Calculated properties

Crystal	System	Method	Remark	Result
few-layer MoSe2 (4 layers, stacking order AbA CaC AcA CbC)	registry given bottom first, anions in caps	HSE06 on r²SCAN+rVV10 geometries	not checked against measurements	ΔV (electrostatic potential averaged over atomic sites, layer 2 − layer 1, counted from the bottom) 53.3 mV; ΔV (electrostatic potential averaged over atomic sites, layer 3 − layer 2, counted from the bottom) 0.0 mV; ΔV (electrostatic potential averaged over atomic sites, layer 4 − layer 3, counted from the bottom) -53.4 mV
4-layer stack of BN in Ab Ca Ab Ba stacking	registry given bottom first, anions in caps	rev-vdW-DF2	not checked against measurements	ΔV (electrostatic potential averaged over atomic sites, layer 2 − layer 1, counted from the bottom) -103.0 mV; ΔV (electrostatic potential averaged over atomic sites, layer 3 − layer 2, counted from the bottom) 134.0 mV; ΔV (electrostatic potential averaged over atomic sites, layer 4 − layer 3, counted from the bottom) -24.1 mV
5-layer stack of MoS2 in AbA CaC AbA BcB CaC stacking	registry given bottom first, anions in caps	LDA	not checked against measurements	ΔV (electrostatic potential averaged over atomic sites, layer 2 − layer 1, counted from the bottom) 95.0 mV; ΔV (electrostatic potential averaged over atomic sites, layer 3 − layer 2, counted from the bottom) -81.1 mV; ΔV (electrostatic potential averaged over atomic sites, layer 4 − layer 3, counted from the bottom) -82.2 mV; ΔV (electrostatic potential averaged over atomic sites, layer 5 − layer 4, counted from the bottom) -96.5 mV
5-layer stack of WSe2 in AbA BcB CbC AcA CaC stacking	registry given bottom first, anions in caps	r²SCAN+rVV10	not checked against measurements	ΔV (electrostatic potential averaged over atomic sites, layer 2 − layer 1, counted from the bottom) -39.4 mV; net electron transfer from layer 1 to the overlying layer 2 1.33 ×10¹² cm⁻²; ΔV (electrostatic potential averaged over atomic sites, layer 3 − layer 2, counted from the bottom) 0.2 mV; net electron transfer from layer 2 to the overlying layer 3 0.00 ×10¹² cm⁻²; ΔV (electrostatic potential averaged over atomic sites, layer 4 − layer 3, counted from the bottom) 47.1 mV; net electron transfer from layer 3 to the overlying layer 4 -1.44 ×10¹² cm⁻²
a 4-layer stack of InSe in AbbA CaaC BccB CbbC stacking	sites lettered from the bottom, anions in capitals	rev-vdW-DF2	not checked against measurements	ΔV (electrostatic potential averaged over atomic sites, layer 2 − layer 1, counted from the bottom) 28.1 mV; ΔV (electrostatic potential averaged over atomic sites, layer 3 − layer 2, counted from the bottom) 5.3 mV; ΔV (electrostatic potential averaged over atomic sites, layer 4 − layer 3, counted from the bottom) -23.6 mV
5-layer stack of WS2 in AbA BaB CbC BcB CbC stacking	registry given bottom first, anions in caps	rev-vdW-DF2	not checked against measurements	ΔV (electrostatic potential averaged over atomic sites, layer 2 − layer 1, counted from the bottom) 8.9 mV; ΔV (electrostatic potential averaged over atomic sites, layer 3 − layer 2, counted from the bottom) 60.8 mV; ΔV (electrostatic potential averaged over atomic sites, layer 4 − layer 3, counted from the bottom) -0.3 mV; ΔV (electrostatic potential averaged over atomic sites, layer 5 − layer 4, counted from the bottom) -8.1 mV
a 4-layer stack of H-MoTe2 in AbA CaC AcA CaC stacking	sites lettered from the bottom, anions in capitals	rev-vdW-DF2 with spin-orbit coupling	not checked against measurements	ΔV (electrostatic potential averaged over atomic sites, layer 2 − layer 1, counted from the bottom) 63.4 mV; ΔV (electrostatic potential averaged over atomic sites, layer 3 − layer 2, counted from the bottom) 1.8 mV; ΔV (electrostatic potential averaged over atomic sites, layer 4 − layer 3, counted from the bottom) -8.2 mV